crystal  case  theory  remark  result
H-covered Si(001)-2×1, strained by −3.0% in its plane  reaction Ge (second layer) + Si (top layer) → Ge (top layer) + Si (second layer) (direct exchange between the top two layers; the two bonded atoms swap places directly, with no adatom or vacancy to help), A = 2.22 nm² per surface cell  rev-vdW-DF2//r2SCAN+rVV10  not checked against measurements  E_rxn 0.08 eV
dissociation of Mo(NH2)F4* into MoF4* and NH2* on Mo/N-terminated β-Mo2N(001)  -  harmonic transition-state theory on r2SCAN+rVV10//rev-vdW-DF2  the same calculation in rev-vdW-DF2 missed its lab check on barriers; may include the slab's own magnetism; the program warned about an electronic state  log10 kf(200 °C) in s⁻¹ 2.1; log10 kf(300 °C) in s⁻¹ 4.1; log10 kf(400 °C) in s⁻¹ 5.4; 300 °C reverse rate constant per site at unit coverages, log10(k/s⁻¹) 5.0
Pca2₁ HfO2 with 6.25% Ce on the cation sites  (001) layer, -3% biaxial strain, one quasi-random Hf30Ce2O64 structure, lowest polarization-inversion path found with no constraint on the path, 32 formula units  r2SCAN+rVV10  -  VTS per cation 32.29 Å³; theoretical VBM–CBM gap (at the transition state) 2.5 eV
gas-phase dissociative electron attachment e⁻ + Ru(allyl)Br(CO)2 → Ru(allyl)(CO)2⁻ + Br  -  r2SCAN-D4//ωB97X-D3(BJ)  not checked against measurements  thermochemical threshold at 0 K 0.94 eV
an interstitial O2 molecule in amorphous InGaZnO4 (cooled at 3 K/ps)  at a site beside a void where it rests at charge 0 as a triplet O2 molecule, with O bonded to no metal, and O bonded to no metal, Fermi level at the conduction band minimum, against O2 gas  HISS  a learned potential made the glass; not checked against measurements, and a related check on crystals missed; without dispersion; one site in one model; includes a lasting rearrangement of the glass  formation energy in charge state -1 0.26 eV; formation energy in charge state -2 -0.27 eV
SiCl4 adsorbed on GaN(0001), with three F for every four top Ga atoms  coverage 0.95 per nm², intact  ωB97M-V//r2SCAN+rVV10  not checked against measurements; partly dissociated, with a bond stretched by over 18%; the slab has an unscreened polarization field; at best metastable, as a reacted form is lower in r2SCAN+rVV10; a bond of the surface opens  energy of adsorption, negative when adsorption is favorable -1.03 eV
reaction [VOF3(HF)(H2O)] + HF ⇌ [VF5(H2O)] + H2O in aqueous solution  -  r2SCAN-D4/SMD//B3LYP-D4 with no outer waters  not checked against measurements, and ωB97M-V/SMD's mean absolute error on binding constants is 8.1 log units  log Keq at 25 °C -6.5
unsupported 6-cation-layer Hf0.5Zr0.5O2 (100) slab cleaved from the centrosymmetric orthorhombic Pbcn phase  indices for lattice parameters 4.9, 5.7 and 5.2 Å, cation planes alternately Hf and Zr, ε_biaxial = +1.5%, pristine surfaces  r2SCAN+rVV10  the same calculation in HSE06 missed its lab check; the k-mesh can miss a band edge  bulk-referenced ionization potential (average of the two surfaces) 7.98 eV
bare Cu(111) surface  intact adsorbed HCOOH, adsorbed at a surface density of 1.14 × 10¹⁴ per cm²  r2SCAN on r2SCAN+rVV10 geometries  -  work function (WF) of the surface with the adsorbed species 4.17 eV
OH/H-terminated AlN(10-10), with one OH per surface Al and one H per surface N  reaction O-H* + HfCl4 → O-HfCl3* + HCl (first ligand exchange), A = 0.93 nm² per surface cell  r2SCAN+rVV10  this method missed its lab check on barriers; a lower path may exist  activation barrier from the adsorbed state 1.30 eV; apparent activation energy (TS relative to the separated reactants) -1.14 eV
O solute at the Σ3 (111)[1-10] STGB in fcc Ir  area per solute atom of 0.77 nm²  RPBE  the same calculation in r2SCAN missed its lab check  segregation energy at the most stable site, relative to a substitutional site in bulk Ir (negative = favorable segregation) -0.15 eV
amorphous organosilicate dielectric (SiCOH) averaging 0.67 methyl groups per silicon atom (simulated as Si27C18O45H54)  reaction Si-O + H2 → Si-H + H-O of one molecule with one Si-O bond, in the final state of the reaction at Si in 4-fold O coordination, cleaving a typical 1.61 Å bond to O that linked 2 Si at an angle of 145°  r2SCAN+rVV10  the glass is a bond-switching model  Bader effective charge of the Si being attacked 3.12 e; Bader charge of the leaving oxygen -1.48 e; Bader charge of the molecule-derived attacking H -0.66 e; AIM charge on the hydrogen atom being transferred 0.66 e
reactant complex (RC) of the protolysis ZrF4(g) + N2H4(g) → Zr(NH2NH)F3(g) + HF(g)  2S+1 = 1  PW6B95-D3(BJ)//ωB97X-D3(BJ)  not checked against measurements  relative enthalpy ΔH at 298 K (isolated reactants taken as zero) -94.5 kJ/mol
amorphous SiO2 with 4.1 OH per nm²  reaction O-H* + MoOF4 → O-MoOF3* + HF at a full inhibitor layer of (dimethylamino)trimethylsilane (bound by SiMe3(NMe2) + H* → SiC3H9* + C2H7N; 2.8 per nm²), 1.45 nm² cell, gas at 10 Pa  transition-state theory on HSE06-D3(BJ)//r2SCAN+rVV10  not checked against measurements; an unconfirmed saddle; one patch of a glass that a learned potential made; the slab has a lower form; with estimated vibrations  base-10 logarithm of the per-site net rate in s⁻¹ at 250 °C, assuming no competing reactions -12.6; base-10 logarithm of the per-site net rate in s⁻¹ at 400 °C, assuming no competing reactions -10.1; base-10 logarithm of the per-site net rate in s⁻¹ at 550 °C, assuming no competing reactions -8.5
Al substituting for Sc at the coincidence interface of Al3Sc(111) with Si-terminated 3C-SiC(111)  interface area per antisite atom 1.16 nm², commensurate at 4:13 surface cells, 13.9° twist, SiC strains 4.1% / 4.1%  RPBE  the same calculation in r2SCAN missed its lab check; an idealized interface, with no sites tried inside the SiC; the conductor would break within itself first  work-of-separation change per antisite atom, Rice–Wang, Al3Sc fracture surface (embrittling if negative) 0.36 eV
amorphous Si3N4, surface groups: 4.3 NH2/nm² + 4.3 NH/nm²  reaction N-H* + HfCp2Cl2 → N-Hf(C5H5)Cl2* + CpH (HfCp2Cl2 = dichlorobis(cyclopentadienyl)hafnium), A = 1.16 nm² per cell  HSE06-D3(BJ)//r2SCAN+rVV10  r2SCAN+rVV10 missed its lab check on barriers; a higher saddle may lie on the way; its edge-sharing tetrahedra may be unusually reactive; one patch of a glass that a learned potential made; the adsorbed and transition states count from slightly different forms of the surface; the slab has a lower form  Ea from the adsorbed state 1.75 eV